r2SCAN gives double perovskite TaLa2NaO6 a cell volume per atom of 13.9 Å³/atom.
r2SCAN gives cesium aluminum titanium oxide (CsAlTiO4) [Imm2, No. 44] a cell volume per atom of 18.4 Å³/atom.
r2SCAN gives Cs2Pd3Se4 [Fmmm] a cell volume per atom of 29.6 Å³/atom.
r²SCAN+rVV10 gives lithium lanthanum germanide (Li4LaGe2) [R-3m, No. 166] a cell volume per atom of 19.4 Å³/atom.